Computed values

Crystal	Space group	System	Functional	Remark	Substitution energy E_sub [eV]
tetragonal IrPdGe	P4/nmm, tetragonal	Co_{Pd}, 1 in 8	MACE-MPA-0 (machine-learned potential)	-	1.07
MoS2 (molybdenum disulphide)	-	P_{S} in a sheet, 1 in 24	DFT-r2SCAN	-	2.09
orthorhombic Sn5Ge2Si5	Pmm2, orthorhombic	As_{Si} (site 4 of 5), 1 in 10	DFT-PBEsol	-	0.15
monoclinic Sn2HfGeN4	Cm, monoclinic	In_{Ge}, 1 in 4	AM05	doubtful: it includes the strain energy of another functional's geometry	1.36
trigonal PtSeTe	P3m1, trigonal	P_{Se}, 1 in 9	DFT-PBE	-	0.36
PtI2	P-1	Bi substituting for Pt, 1 in 12	DFT-PBEsol	doubtful	-0.12
8H-zinc sulphide	P6_3mc, hexagonal	Sb_{S} (site 4 of 4), 1 in 24	PET-OMat-S (machine-learned potential)	-	3.07
trigonal Sc2Ge2Te5	P-3m1, trigonal	Br_{Te} (next to 6 Ge), 1 in 20	rev-vdW-DF2	-	0.27
trigonal GaB5P3As3	P3m1, trigonal	Pb_{B} (site 3 of 5), 1 in 15	DFT-PBEsol	-	3.25
monoclinic Ge3Si3N8	Pm, monoclinic	Ce_{Si} (site 2 of 3), 1 in 6	DFT (LDA)	doubtful: it includes the strain energy of another functional's geometry	2.87
orthorhombic MgSiN2	Pna21	O substituting for N (site 1 of 2), 1 in 16	DFT (LDA)	-	0.37
vacancy-ordered double perovskite cesium hexachloroplumbate(IV)	-	Sb_{Pb}, 1 in 4	PBE+D3(BJ)	-	-0.39
cubic MnS (manganese(II) sulfide)	Fm-3m, cubic	Cr_{Mn}, 1 in 16	SevenNet-l3i5 (machine-learned potential)	not the ground state	0.02
La3Ag4Sn4	C2/m	Sr substituting for La (6-fold site), 1 in 9	DFT-r2SCAN	doubtful: it includes the strain energy of another functional's geometry	0.63
W2MoSi6	C2/m	Al substituting for Si (next to 3 Mo, 5 Si and 2 W), 1 in 18	PET-MAD-S 1.6 (machine-learned potential)	-	-0.02
orthorhombic Si4C3Ge	Pmm2, orthorhombic	Ga_{Si} (next to 2 C), 1 in 16	DFT-PBEsol	-	-0.37